Computed values

[ωB97X-D3(BJ)] product complex of the gas-phase protolysis Rh(cod)Cp + CH3OH → Rh(CH3O)(cod) + CpH, singlet; cod: 1,5-cyclooctadiene: H–C separation for the bond created by the reaction = 1.10 Å, Mayer bond index of the H-C bond that the reaction creates = 0.92
[HSE06-D3(BJ)//r2SCAN+rVV10] Si(100)(2×1) with two F atoms per dimer (one on each Si), etch step (*Si)2SnF2 + F2(g) → (*Si)SnF3 + *SiF (F2 breaking the Sn-Si back bond; once the site has reacted with 1 F2; Sn in place of the reacting Si atom), simulation cell of 1.18 nm² (remark: its k-points omit Γ, so the gap may be too wide): calculated E_g of the thin slab before reaction, surface states included = 1.85 eV, HOMO level of the slab before the etch step (E_vac = 0) = -7.28 eV, slab LUMO energy vs. vacuum before the reaction step = -5.43 eV, calculated post-step slab gap (thin slab, incl. surface states, free of gaseous products) = 2.07 eV, slab HOMO energy vs. vacuum after reaction, with any gas-phase product removed = -7.49 eV, E_LUMO − E_vac of the slab (after the step, any gaseous product desorbed) = -5.42 eV